Calculated properties

The reaction Cl* + Hf(NEtMe)4 → NEtMe* + HfCl(NEtMe)3 (Hf(NEtMe)4 = tetrakis(ethylmethylamido)hafnium) on alpha-cristobalite SiO2(101) with a surface Cl concentration of 4.9 atoms nm⁻² (1.63 nm² cell) was studied in r2SCAN+rVV10, where its Bader charge of the reacting Si atom at the transition state equals 3.27 e and its Bader charge of the reacting N atom at the transition state equals -1.26 e. The reaction SiH3(NiPr2) → SiH2(NiPr2)* + H* (SiH3(NiPr2) = (diisopropylamino)silane) at a full inhibitor layer of aniline (bound by aniline → C6H6N* + ½ H2; 2.7 per nm²) on clean (110) surface of tungsten (1.48 nm² cell) was studied in r2SCAN+rVV10 (remark: an unconfirmed saddle), where its Bader charge of the reacting Si atom at the transition state equals 1.82 e and its Bader charge of the reacting H atom at the transition state equals -0.54 e. The reaction C6H17N2Si* → CH2* + C5H15N2Si* at a full inhibitor layer of bis(dimethylamino)dimethylsilane (bound by SiMe2(NMe2)2 → SiC6H17N2* + ½ H2; 1.9 per nm²) on clean (0001) surface of ruthenium (1.57 nm² cell) was studied in r2SCAN+rVV10, where its Bader charge of the reacting Si atom at the transition state equals 2.83 e and its Bader charge of the reacting C atom at the transition state equals -1.02 e. The reaction O-[C5H10F3Si]* + MoO2Cl2 → O-MoOCl2(O[C5H10F3Si])* at a full inhibitor layer of (dimethylamino)dimethyl(3,3,3-trifluoropropyl)silane (bound by SiMe2(C2H4CF3)(NMe2) + H* → SiC5H10F3* + C2H7N; 1.8 per nm²) on amorphous Al2O3 with 7.2×10¹⁴ OH/cm² (1.11 nm² cell) was studied in r2SCAN+rVV10 (remark: one patch of a glass that a learned potential made; the slab has a lower form), where its Bader charge of the reacting Si atom at the transition state equals 3.00 e and its Bader charge of the reacting Mo atom at the transition state equals 2.65 e. The reaction O-[C3H9Si]* + Hf(OiPr)4 → O-Hf(OiPr)3* + [C3H9Si]OiPr (Hf(OiPr)4 = tetraisopropoxohafnium) at a full inhibitor layer of (dimethylamino)trimethylsilane (bound by SiMe3(NMe2) + H* → SiC3H9* + C2H7N; 2.5 per nm²) on amorphous HfO2 with 6.7 OH per nm² (1.19 nm² cell) was studied in r2SCAN+rVV10 (remark: one patch of a glass that a learned potential made), where its Bader charge of the reacting Si atom at the transition state equals 2.96 e and its Bader charge of the reacting Hf atom at the transition state equals 2.68 e. Within r2SCAN+rVV10, the reaction C5H14NSi* → CH2* + C4H12NSi* at a full inhibitor layer of (dimethylamino)trimethylsilane (bound by SiMe3(NMe2) → SiC5H14N* + ½ H2; 2.0 per nm²) on clean (111) surface of rhodium (0.99 nm² cell) (remark: r2SCAN+rVV10's magnetism here may be an artefact) is found to have a Bader charge of the reacting Si atom at the transition state of 2.88 e, a Bader charge of the reacting C atom at the transition state of -0.96 e and a Bader charge of the reacting N atom at the transition state of -1.36 e.